{"compound": "V2H", "space_group": "I41/amd", "method": "DFT-PBEsol", "room-temperature resistivity [uOhm cm]": 24.2}